DFT results

Experiment gives SrAl4O7 (C2/c) a refractive index of 1.64 (at 589 nm, greatest principal value). r²SCAN shifted to the HSE06 gap predicts that SrAl4O7 (C2/c) has a RI (long-wavelength limit) of 1.60, an optical dielectric constant of 2.56, a refractive index n (λ = 589 nm) of 1.61, a Δn (long-wavelength limit) of 0.020, a birefringence at a wavelength of 589 nm of 0.020 and a νd of 65. r²SCAN gives tetragonal Ag2Ba2LaO8Ta (P4/mmm, tetragonal) a R(450 nm) of 11 %, a R(550 nm) of 8 %, a R(633 nm) of 12 % and a R(650 nm) of 14 %. r²SCAN gives monoclinic Cr2MnNa2Se6 (C2/m, monoclinic) a depth of the other spin channel's band edge below the valence band maximum of 0.14 eV and an opposite-spin conduction band edge above the CBM of 0.90 eV. r²SCAN predicts that monoclinic AlPt2Rh8 (C2/m, monoclinic) has a number of electrons in occupied 4d states per Rh atom of 8.2, an occupied Rh 4d band centre relative to EF of -2.92 eV, a number of electrons in occupied 5d states per Pt atom of 8.8, an occupied Pt 5d band centre relative to EF of -3.85 eV, a number of electrons in occupied 3p states per Al atom of 2.1 and an occupied Al 3p band centre relative to EF of -4.08 eV. r²SCAN gives orthorhombic Ge4Ir2ScY (Immm, orthorhombic) a R(450 nm) of 45 %, a R(550 nm) of 45 %, a R(633 nm) of 43 % and a R(650 nm) of 42 %. r²SCAN+rVV10 predicts that rhombohedral Cl12La7P (R-3, rhombohedral) has a splitting of the top two valence bands of 0.12 eV. r²SCAN+rVV10 predicts that K2Te2 (P-62m) has an elastic stiffness constant C11 of 25.8 GPa, an elastic stiffness constant C12 of 14.1 GPa, an elastic stiffness constant C13 of 7.8 GPa, an elastic stiffness constant C33 of 30.3 GPa and an elastic stiffness constant C44 of 8.8 GPa. r²SCAN gives orthorhombic Co3Cr (Pmmn, orthorhombic) a magnetic moment on the chromium atom of -2.65 Bohr magnetons. r²SCAN predicts that Ag2CuSn (F-43m) has a plasma energy ħω_p of 7.06 eV, an rms Fermi velocity ⟨v_F²⟩^(1/2) of 12.2 ×10⁵ m/s and an interconnect figure of merit ρλ of 12.2 ×10⁻¹⁶ Ω m². r²SCAN predicts that tetragonal Cu5Sc4Y (P4/mmm, tetragonal) has an atomic volume of 17.6 Å^3/atom. r²SCAN gives hexagonal InRhSm (P-62m, hexagonal) an unscreened Drude ħω_p of 3.42 eV, an unscreened plasma energy (minimum over polarisation directions) of 2.87 eV, a lowest plasmon energy of 13.02 eV, a solar absorptance of an opaque sample of 41 %, a T_lum (film thickness 10 nm) of 25 % and a spectral extent of optical hyperbolicity of 0.00 eV. r²SCAN predicts that tetragonal Al2Ir2Mg (P4/mbm, tetragonal) has an interband imaginary permittivity ε″ at 0.5 eV of 45, an interband imaginary permittivity ε″ at 0.75 eV of 29, an interband imaginary permittivity ε″ at 1 eV of 21, an interband imaginary permittivity ε″ at 1.25 eV of 30, an interband imaginary permittivity ε″ at 1.5 eV of 19 and an interband imaginary permittivity ε″ at 2 eV of 15. r²SCAN+rVV10 gives rhombohedral PuSe2Tl (R-3m, rhombohedral) an atomic volume of 29.9 Å^3/atom. r²SCAN predicts that tetragonal Pd5SrY4 (P4/mmm, tetragonal) has a spectral extent of optical hyperbolicity of 0.00 eV and a mean interband ε″ (800–2500 nm) of 16. r²SCAN predicts that trigonal Ag7Ga2 (P-31m, trigonal) has a number of electrons in occupied 4d states per Ag atom of 9.8, an occupied Ag 4d band centre relative to EF of -4.98 eV, a number of electrons in occupied 4s states per Ga atom of 1.4, an occupied Ga 4s band centre relative to EF of -6.11 eV, a number of electrons in occupied 4p states per Ga atom of 2.4 and an occupied Ga 4p band centre relative to EF of -3.76 eV. r²SCAN+rVV10 predicts that monoclinic K2Se6U2Zr (C2/m, monoclinic) has a density of states at the Fermi level with spin-orbit coupling of 0.13 per eV per atom. r²SCAN+rVV10 predicts that tetragonal In2Se4Sn (P-42m, tetragonal) has a ΔEf of -0.48 eV per atom. HSE predicts that monoclinic K2PuScTe4 (P2/m, monoclinic) has a theoretical minimum direct band gap of 1.68 eV. r²SCAN predicts that LaPd4Au (Cmmm) has an elastic stiffness constant C11 of 192 GPa, an elastic stiffness constant C12 of 114 GPa, an elastic stiffness constant C13 of 93.3 GPa, an elastic stiffness constant C22 of 210 GPa, an elastic stiffness constant C23 of 91.4 GPa and an elastic stiffness constant C33 of 232 GPa. r²SCAN predicts that monoclinic Na2O4PtZn (P2/m, monoclinic) has a splitting of the top two valence bands of 0.93 eV. r²SCAN gives triclinic CuErO8W2 (P-1, triclinic) an elastic stiffness constant C44 of 58.3 GPa, an elastic stiffness constant C55 of 62.0 GPa, an elastic stiffness constant C66 of 63.9 GPa, an elastic stiffness constant C14 of 11.9 GPa, an elastic stiffness constant C15 of 20.0 GPa and an elastic stiffness constant C16 of -11.7 GPa. r²SCAN+rVV10 gives Rb2MgTe2 (Ibam) a theoretical smallest same-k valence-to-conduction gap with SOC of 2.80 eV. r²SCAN gives monoclinic Nb2Pd4Pt (C2/m, monoclinic) (remark: metallic, and in good metals electrons carry most of the heat) a bulk/shear modulus ratio of 2.93, a longitudinal wave speed cL of 5.11 km/s, a sound velocity vT (shear mode) of 2.47 km/s, a mean sound speed of 2.78 km/s, a Debye temp. of 331 K and a lower limit of lattice thermal conductivity of 0.90 W/m·K. r²SCAN+rVV10 predicts that H-form O10P4 has a basal-plane hole effective mass of 36 m_0 and a m*h,∥c of 46 m_0.